non-crystalline HfO2 carrying 6.7 OH per nm² of surface, surface O atom (bonded to 2 H and Hf; donating an H bond to O; 0.1 Å below the adsorbate-free surface's top heavy atom) beside reacted SiI4 (split into I3Si (on O) and I (on Hf)), coverage 0.84 per nm² by r2SCAN on r2SCAN+rVV10 geometries (remark: one small patch, and a learned potential made the glass; other products may be lower) → Bader charge of O (ground state) -1.32 e, Bader charge of O (with the core hole, counting its charge) -1.03 e
F-for-S substitution in suspended single-layer SnS with puckered (phosphorene-like) structure by r2SCAN+rVV10 → most stable charge with Fermi level in mid gap 1 e
adsorbed P(CH3)3 on θ-CuAl2(101) with mixed Al/Cu termination by rev-vdW-DF2 → shortest bond from adsorbate P to surface Cu 2.28 Å, longest C-P bond length within the adsorbate 1.84 Å
corundum (aluminum oxide), F substitutional on O complexed with an interstitial H atom, net spin 0 μB at charge +2 and 1 μB at charge +1, in a metastable form at charge +2 by r2SCAN (remark: one charge is never the lowest (negative U); the pair isn't bound at some charges; from an extrapolated curve; such values missed their lab check) → relaxation energy (charge +1, from the geometry of charge +2) 4.35 eV
gaseous SiF3(NHMe), name: trifluoro(methylamino)silane by binary-encounter-Bethe (BEB) theory on G0W0 levels//ωB97X-D3(BJ) (remark: not checked against measurements) → electron-impact ionization rate coefficient (Maxwellian electrons, kT = 2 eV) 8.8e-17 m³/s, electron-impact ionization rate coefficient (Maxwellian electrons, kT = 3 eV) 9.1e-16 m³/s, electron-impact ionization rate coefficient (Maxwellian electrons, kT = 5 eV) 7.8e-15 m³/s, electron-impact ionization rate coefficient (Maxwellian electrons, kT = 10 eV) 5.3e-14 m³/s
acid attack by aqueous H3O⁺ on the silicon nitride model cluster SiF3-N(SiH3)2 with hydrolysis of its Si–N bond, 1 further explicit water, etchant at 1 mol/L, an alternative to the lowest path found, associative path by ωB97M-V/SMD//B3LYP-D4 (remark: this method missed its lab check; with so few waters the barrier may be far off; ωB97M-V's Si-N barriers are far below those from measured etch rates) → Gibbs energy barrier at 25 °C (largest rise from the reactants or any minimum reached first) 91.9 kJ/mol
wz-AlN with O impurities on 6.25% of anion lattice sites, compensated by vacancies on 2.08% of cation lattice sites, (0001) film at +1% biaxial strain, Al47N45O3 cell, uniform polarization reversal through the layered hexagonal structure by r2SCAN+rVV10 → spontaneous polarization (half the charge switched along c) 126.1 μC/cm², mean travel of the anions relative to the cations 1.133 Å, effective charge of an anion over its travel -2.92 e
Al(CH3)3/RhAl(110) adsorption system (Al/Rh-terminated, 15.8 Al/nm² preadsorbed), 1.01 nm² cell by rev-vdW-DF2 → work function change on adsorption -0.07 eV, highest harmonic wavenumber of the adsorbate 3016 cm-1